DFT results

Compound & Space group & Case & Functional & Remark & Result \\
\hline
BeMg3N2O & P4/mmm, tetragonal & - & GGA-PBEsol & - & volume 10.2 Å³/atom \\
ordered Sn0.5Si0.5Se2 & P-1, triclinic & - & HSE06+D3(BJ) & - & calculated band gap 0.64 eV \\
gamma''-NbNi3 & I4/mmm & +1% uniaxial strain along [110] & SG4 & - & lowest optical phonon at the zone centre (negative if imaginary) 184.8 cm⁻¹ \\
BiCl6K2Li & R3, rhombohedral & - & PET-MAD-S 1.6 (machine-learned potential) & doubtful; without LO-TO splitting & highest zone-center phonon frequency 272 cm-1 \\